First-principles data

According to PET-MAD-S 1.6 (machine-learned potential), CuAlSSe (I212121) has a formation energy per atom of -0.87 eV atom⁻¹.

According to SevenNet-l3i5 (machine-learned potential), Zn3In2O6 (R3m) has a formation energy per atom of -1.44 eV atom⁻¹.

At the HSE06 level, NbPt (P4/nmm, #129) shows a formation energy per atom of -0.52 eV atom⁻¹.

At the HSE06 level, HfTiIr4Zn2 (P4/mmm) (remark: doubtful: it includes the strain energy of another functional's geometry) shows a formation energy per atom of -0.89 eV atom⁻¹.

At the r2SCAN+D4 level, CdHgZn₂Se₄ (Cm, #8) (remark: doubtful: it includes the strain energy of another functional's geometry) shows a formation energy per atom of -0.63 eV atom⁻¹.

At the r2SCAN level, VCr₃SeS₅ (P1, #1) (remark: not the ground state) shows a formation energy per atom of -1.09 eV atom⁻¹.

At the PBEsol level, TaNbW₂ (P2/m, #10) shows a formation energy per atom of -0.06 eV atom⁻¹.

At the r2SCAN level, Y3Ag2Al (P4/mmm) shows a formation energy per atom of -0.39 eV atom⁻¹.

At the PBEsol level, BeZnTe₂ (Cm, #8) shows a formation energy per atom of -0.36 eV atom⁻¹.

According to r2SCAN, ZnCdBr4 (P2221) has a formation energy per atom of -1.14 eV atom⁻¹.

According to PBEsol, K₂SrCdBiSb (I2₁2₁2₁, #24) has a formation energy per atom of -0.56 eV atom⁻¹.

At the MACE-MPA-0 (machine-learned potential) level, LaLuSe3 (Pnma) shows a formation energy per atom of -1.96 eV atom⁻¹.

According to r2SCAN, NbRuPtAl (I-4m2) has a formation energy per atom of -0.70 eV atom⁻¹.

At the MACE-MPA-0 (machine-learned potential) level, HfTa₃C₂N₂ (P3m1, #156) shows a formation energy per atom of -0.76 eV atom⁻¹.

At the WC level, Si₂GeP₄ (Imma, #74) shows a formation energy per atom of 0.07 eV atom⁻¹.

According to PBEsol, CdZn4S4Te (R3m) has a formation energy per atom of -0.65 eV atom⁻¹.